{"formula": "Li2NiSiO4", "sg": "#31", "xc": "r2SCAN+U", "shear elastic modulus [GPa]": 52, "elastic modulus (E) [GPa]": 133}
{"formula": "chromium zirconium oxide CrZr2O6", "sg": "#2", "xc": "r2SCAN+U", "shear elastic modulus [GPa]": 109, "elastic modulus (E) [GPa]": 281}